Simulation summary

| crystal | case | functional | remark | change in the same atom's Ti 2p binding energy on introducing the defect [eV] |
|---|---|---|---|---|
| TiN(111)/orthorhombic Hf0.5Zr0.5O2/TiN(111) stack with 5.6 additional O atoms per nm² | Ti atom (bonded to 3 N at 2.01 to 2.09 Å, 2 O at 2.11 to 2.36 Å and 1 F at 2.56 Å; bonded to the added F; in the electrode's outer plane that the polarization points towards) at interstitial F (2.4 Å into the orthorhombic Hf0.5Zr0.5O2 from the electrode's outer plane that the polarization points towards) in a stack | r²SCAN ΔSCF | atoms' shifts narrowly missed their lab check; one small model of the interface; the oxide has a head-to-head domain wall | -0.06 |
| amorphous HfO2 between TiN(001) electrodes | Ti atom (bonded to 6 N at 2.08 to 2.22 Å; bonded to the added N; in the electrode's outer plane) at interstitial N (2.2 Å into the amorphous HfO2 from the electrode's outer plane) in a stack | LAK ΔSCF on r²SCAN geometries | atoms' shifts narrowly missed their lab check; one small model of the interface; the stack has a lower, rebuilt form; includes a wider rearrangement of the stack | 0.28 |